First-principles data

rhombohedral Ba3 Ir2 O9 (R3̄c, #167) was studied in r²SCAN, where its Ba 5p electron count per atom (filled states) equals 5.9, its barycentre of the filled part of the Ba 5p band referenced to the valence band edge E_v equals -11.34 eV, its Ir 5d electron count per atom (filled states) equals 6.1, its barycentre of the filled part of the Ir 5d band referenced to the valence band edge E_v equals -4.92 eV, its O 2p electron count per atom (filled states) equals 5.0 and its barycentre of the filled part of the O 2p band referenced to the valence band edge E_v equals -3.05 eV.

Au3InGa7 (R-3c) was studied in r²SCAN, where its Ga 4s electron count per atom (filled states) equals 1.2, its gallium 4s band centre (filled states only, Fermi level at zero) equals -5.89 eV, its Ga 4p electron count per atom (filled states) equals 2.0 and its gallium 4p band centre (filled states only, Fermi level at zero) equals -4.01 eV.

Within r²SCAN, Pd6Cu2Ge (C2/m) is found to have a Pd 4d electron count per atom (filled states) of 9.4, a palladium 4d band centre (filled states only, Fermi level at zero) of -2.85 eV, a Cu 3d electron count per atom (filled states) of 9.8, a copper 3d band centre (filled states only, Fermi level at zero) of -2.25 eV, a Ge 4s electron count per atom (filled states) of 1.4 and a germanium 4s band centre (filled states only, Fermi level at zero) of -9.48 eV.

Within r²SCAN, Y3Ni7Pd2 (R-3m) is found to have an Y 4d electron count per atom (filled states) of 2.2, an yttrium 4d band centre (filled states only, Fermi level at zero) of -2.66 eV, a Ni 3d electron count per atom (filled states) of 8.9, a nickel 3d band centre (filled states only, Fermi level at zero) of -1.82 eV, a Pd 4d electron count per atom (filled states) of 9.3 and a palladium 4d band centre (filled states only, Fermi level at zero) of -3.36 eV.

Ba3EuBr8 (I4/mmm) was studied in r²SCAN+rVV10, where its Ba 5p electron count per atom (filled states) equals 6.0, its barycentre of the filled part of the Ba 5p band referenced to the valence band edge E_v equals -14.31 eV, its Eu 5d electron count per atom (filled states) equals 1.1, its Eu 4f electron count per atom (filled states) equals 7.0, its barycentre of the filled part of the Eu 4f band referenced to the valence band edge E_v equals -0.08 eV and its Br 4p electron count per atom (filled states) equals 5.7.

CsUOSe2 (P21/m) was studied in r²SCAN+rVV10, where its O 2p electron count per atom (filled states) equals 4.4, its barycentre of the filled part of the O 2p band referenced to the valence band edge E_v equals -3.71 eV, its Se 4p electron count per atom (filled states) equals 4.5 and its barycentre of the filled part of the Se 4p band referenced to the valence band edge E_v equals -1.72 eV.

orthorhombic As1 Ca1 Pd1 (Pnma, #62) was studied in r²SCAN, where its Pd 4d electron count per atom (filled states) equals 9.4, its barycentre of the filled part of the Pd 4d band referenced to the valence band edge E_v equals -3.12 eV, its As 4s electron count per atom (filled states) equals 1.7, its barycentre of the filled part of the As 4s band referenced to the valence band edge E_v equals -11.02 eV, its As 4p electron count per atom (filled states) equals 4.3 and its barycentre of the filled part of the As 4p band referenced to the valence band edge E_v equals -2.71 eV.

Within r²SCAN+U, monoclinic Ag3 Br6 I2 Np1 (C2/m, #12) is found to have an Ag 4d electron count per atom (filled states) of 9.8, a silver 4d band centre (filled states only, Fermi level at zero) of -2.95 eV, a Np 6d electron count per atom (filled states) of 2.2, a Np 5f electron count per atom (filled states) of 3.8, a neptunium 5f band centre (filled states only, Fermi level at zero) of -1.95 eV and an I 5p electron count per atom (filled states) of 5.3.

Within r²SCAN+U, monoclinic Ag1 Al1 Cu1 F6 (C2/c, #15) is found to have a F 2p electron count per atom (filled states) of 5.7 and a barycentre of the filled part of the F 2p band referenced to the valence band edge E_v of -4.64 eV.

Within r²SCAN, hexagonal Ga3 La3 Ni1 Sn2 (P6̄2m, #189) is found to have a Sn 5p electron count per atom (filled states) of 2.7 and a tin 5p band centre (filled states only, Fermi level at zero) of -1.99 eV.

orthorhombic Nb1 O6 Ta1 Zn1 (P2₁2₁2, #18) was studied in r²SCAN, where its O 2p electron count per atom (filled states) equals 4.9 and its barycentre of the filled part of the O 2p band referenced to the valence band edge E_v equals -2.46 eV.

Within r²SCAN, tetragonal Br4 Na10 O3 (I4/mmm, #139) is found to have an O 2p electron count per atom (filled states) of 5.4, a barycentre of the filled part of the O 2p band referenced to the valence band edge E_v of -0.28 eV, a Br 4p electron count per atom (filled states) of 5.7 and a barycentre of the filled part of the Br 4p band referenced to the valence band edge E_v of -3.17 eV.